First-principles data

Al<sub>2</sub>Se<sub>3</sub> (Cc, No. 9), antimony substitutional on selenium (Sb<sub>Se</sub>) (site 1 of 3), 16.7% Sb substitution by PBEsol => length of lattice vector a 11.94 angstrom, b-axis lattice constant 6.803 angstrom, c-axis lattice parameter 7.083 angstrom, average of the 2 shortest interatomic distances from the doping site 2.591 angstrom, ΔV/V (per-atom volumes) 2.055 %
CdI2-type MgI2 (P-3m1) by rev-vdW-DF2 => stiffness matrix element C44 5.95 GPa, Hill-averaged Poisson ratio 0.256
fcc Ni, neutral nickel vacancy (V<sub>Ni</sub>), simulation box of 27 atoms by LDA => mean outward NN displacement Δr around the defect -0.028 angstrom, maximum host-atom displacement 0.028 angstrom
LaPd2Sb2 (P4/nmm), Pb substituting for Sb (4-fold site), 12.5% Pb by r²SCAN => length of lattice vector a 4.653 angstrom, c-axis lattice parameter 10.68 angstrom, average of the 4 shortest interatomic distances from the doping site 2.765 angstrom, ΔV/V (per-atom volumes) 0.584 %
NbMnN (I4<sub>1</sub>md, No. 109) by PBE => length of lattice vector a 4.215 angstrom, c-axis lattice parameter 7.892 angstrom, volumetric mass density 7.667 g/cm^3, average nearest-neighbor distance ⟨d<sub>NN</sub>⟩ 2.079 angstrom, minimum interatomic distance 2.062 angstrom
ScTaFeCo (P4mm, No. 99) by PBE => formation energy -0.25 eV atom⁻¹
tetragonal SrHfO<sub>3</sub> (I4/mcm, No. 140), (100) face, 5.8-Å-thick slab by PBE => electron affinity 1.83 eV
SrSi (Cmcm, No. 63), (100) face, 7.1-Å-thick slab by PBE+D4 => DOS near E<sub>F</sub> (about ±0.2 eV) 0.755 states/eV per atom
NbS<sub>2</sub>Cl<sub>2</sub> (C2/m, No. 12), isolated sheet, 2 ML by PBE+D3(BJ) => average nearest-neighbor distance ⟨d<sub>NN</sub>⟩ 2.328 angstrom, height difference Δz between the highest and lowest atoms 10.28 angstrom, mean layer spacing 6.218 angstrom
GaAlO3 (R32), neutral Al vacancy, 40-atom cell by PBE+D3(BJ) => M<sub>tot</sub> per cell 2.999 μB, maximum atom-resolved spin moment 0.429 μB
CaCuAlSb<sub>2</sub> (P3m1, No. 156) by MACE-MPA-0 (machine-learned potential) => cell volume per atom 26.5 Å^3/atom
BaHfTe<sub>3</sub> (Pnma, No. 62), (100) face, 16.1-Å-thick slab by PBEsol => E<sub>vac</sub> − E<sub>VBM</sub> 5.15 eV
1T-PtSe<sub>2</sub> (P-3m1, No. 164) by PBE => DOS near E<sub>F</sub> (about ±0.2 eV) 0.246 states/eV per atom
GeSi<sub>2</sub>N<sub>4</sub> (P2<sub>1</sub>/m, No. 11), (010) face, 7.4-Å-thick slab by PBE => electron affinity 4.81 eV
Pd<sub>6</sub>TeSe<sub>5</sub> (R32, No. 155) by PBEsol => formation energy -0.31 eV atom⁻¹
AlGa<sub>2</sub>As<sub>3</sub> (Cm, No. 8) by LDA => computed largest energy gap near the Fermi level 0.790 eV, computed ε(lowest unoccupied) − ε(highest occupied) 0.790 eV
Al2InGaSe4, neutral Al vacancy (next to 1 In and 3 Se) in a sheet, 32-atom cell, from the pure elements by MACE-MPA-0 (machine-learned potential) => energy of formation 1.65 eV
Te<sub>2</sub>Se (P1, No. 1) by LAK => computed energy band gap 0.66 eV
Mg<sub>3</sub>Zn<sub>2</sub>O<sub>5</sub> (C2/m, No. 12) by rigid-ion Morse (force field) => cell volume per atom 9.3 Å^3/atom
CoAl (C2/m, No. 12) by PBEsol => cell volume per atom 11.6 Å^3/atom
TiPtSi<sub>2</sub> (Pmn2<sub>1</sub>, No. 31), (100) face, 6.1-Å-thick slab by PBE => surface energy 1.08 J/m^2
LiNbS<sub>3</sub> (R-3, No. 148), (11-20) face, 12.3-Å-thick slab by LDA => E<sub>vac</sub> − E<sub>VBM</sub> 6.35 eV
Hf<sub>2</sub>ZrTiSi<sub>4</sub> (Pm, No. 6), ε<sub>biaxial</sub> = +4.5%, strain plane (001) in the ordered-cell basis by PBEsol => length of lattice vector a 5.407 angstrom, b-axis lattice constant 3.895 angstrom, c-axis lattice parameter 6.536 angstrom
TiNb3Al2C2 (P3m1), neutral C vacancy (next to 3 Nb and 3 Ti), 32-atom cell by r²SCAN => DOS near E<sub>F</sub> (about ±0.4 eV) 0.443 states/eV per atom